Calculated properties

1. Ni$_{2}$Sc$_{5}$Sb [I4/mcm]: r2SCAN logarithmic volume derivative of the magnetic moment 17.4, bulk modulus under hydrostatic loading 78.4 GPa
2. BiIn$_{3}$Pd$_{4}$Sr$_{2}$ [P$\bar{4}$m2]: r2SCAN interband ε$_{2}$ at 0.5 eV 89, interband ε$_{2}$ at 0.75 eV 53, interband ε$_{2}$ at 1 eV 47, interband ε$_{2}$ at 1.25 eV 34, interband ε$_{2}$ at 1.5 eV 20, interband ε$_{2}$ at 2 eV 8.0
3. KZr2(AsO4)3 [R-3c]: r2SCAN bulk-to-shear modulus ratio 2.67, longitudinal speed of sound 6.52 km s⁻¹, transverse elastic wave velocity v$_{t}$ 3.26 km s⁻¹, Debye-averaged speed of sound 3.66 km s⁻¹, Debye temp. 428 K, κ$_{L}$,min 1.1 W/(m K)
4. VTl$_{3}$S$_{4}$ [I$\bar{4}$3m]: HSE06 computed direct band gap 2.73 eV, computed band gap including spin-orbit coupling 2.70 eV, computed spin-orbit-corrected direct band-gap energy 2.70 eV; vs experiment: optical gap 1.8 eV (optical transmittance edge), band gap 1.76 eV (cubic, photoconductivity)
5. Ga$_{2}$Ca$_{4}$Ge$_{5}$ [P2/m]: r2SCAN mean atomic volume 23 Å³/atom
6. Al$_{2}$Ca$_{5}$Ge$_{2}$N$_{8}$ [Pbcn]: r2SCAN mean Bader charge on calcium atoms 1.49 e, mean Bader charge on aluminum atoms 2.46 e, mean Bader charge on germanium atoms 1.91 e, mean Bader charge on nitrogen atoms -2.03 e
7. Ir$_{3}$Nd$_{2}$Ge$_{5}$ [Ibam]: r2SCAN interband ε$_{2}$ averaged over 800–2500 nm 27
8. ZrMg$_{5}$Y$_{4}$ [P4/mmm]: r2SCAN g(E$_{F}$) 0.84 per eV per atom
9. In$_{2}$NaKBr$_{4}$ [P2/m]: r2SCAN+rVV10 effective mass of holes along c* 0.69 m0, b-axis hole mass m$_{h}$,b 3.9 m0, m$_{h}$* along a 3.9 m0
10. Na$_{2}$SiN$_{2}$ [Ibam]: r2SCAN shifted to the HSE06 gap direct absorption edge (α = 1 μm⁻¹) 4.70 eV, computed excess of the optical onset over the energy gap 1.12 eV, direct absorption edge (α = 10 μm⁻¹) 5.55 eV, coefficient of direct absorption for 589 nm light 0.00 per μm, limiting efficiency of a 0.5-micrometre-thick solar cell based on the direct absorption spectrum 0.0 %
11. Cu$_{2}$RhZr$_{3}$ [Cmmm]: r2SCAN ΔH$_{f}$ -0.4 eV per atom
12. C18H32N8O2 [P-1]: r2SCAN+rVV10 elastic stiffness C44 7.4 GPa, elastic stiffness C55 9.7 GPa, elastic stiffness C66 7.6 GPa, elastic stiffness C14 0.7 GPa, elastic stiffness C15 0.5 GPa, elastic stiffness C16 -3.8 GPa